According to r2SCAN meta-GGA, interstitial H in non-crystalline In-Ti oxide of metal ratio In:Ti = 5:1 (averaged over sites) (remark: a learned potential made the glass; not checked against measurements; leaves out levels buried in the valence band, so may be too shallow; some of its traps are shallow in r2SCAN, and may ionise in a larger cell) has a filled Kohn-Sham defect level relative to the conduction band minimum, charge -1, as a hydroxyl beside two trapped electrons of -0.50 eV.